DFT results

## UCu<sub>2</sub>As<sub>2</sub> in P-3m1, trigonal
HSE06 results
magnetization M: 0.4 μ_B/atom

## Sr<sub>2</sub>Zn<sub>3</sub>Ga<sub>4</sub>Si in P-4m2, tetragonal, +1.6% isotropic strain within the (001) plane
PBEsol+D3 results
remark: doubtful
near-Fermi-level density of states (DOS, window half-width ≈ 0.2 eV): 0.274 states/eV per atom

## Ir<sub>7</sub>RhNi<sub>2</sub> in P3m1, trigonal, -1.5% axial strain in the [0001] direction
r²SCAN results
a-axis lattice constant: 2.722 Å
length of lattice vector c: 21.00 Å
mass per unit volume: 19.29 g/cc
mean nearest-neighbour (NN) spacing: 2.605 Å
min. Ni–1NN distance: 2.525 Å
longest Ni bond length in the first coordination shell: 2.722 Å

## Pb<sub>5</sub>MgSe<sub>3</sub>Te<sub>3</sub> in P3m1, trigonal
HSE06 results
formation energy per atom: -0.6 eV per atom

## Nb<sub>15</sub>V in Cmmm, orthorhombic
WC results
calculated energy gap: 0.0 eV

## CoNi<sub>2</sub>PdGe<sub>4</sub> in Pm, monoclinic
PET-OMat-S (machine-learned potential) results
lowest zone-center optical phonon frequency (negative if imaginary): 95.34 cm^-1

## Ni6CuAgGa4 in I4/mmm, +3% biaxial strain in the (100) plane, other dimensions held
HSE06 results
calculated energy gap: 0.0 eV

## Pb5Se3Te2 in C2/m, at 1.5 GPa
r²SCAN results
a-axis lattice constant: 14.68 Å
lattice parameter b: 4.429 Å
length of lattice vector c: 10.81 Å
mass per unit volume: 8.291 g/cc
mean nearest-neighbour (NN) spacing: 3.090 Å
avg. NN distance at the Pb site (6 neighbors): 3.131 Å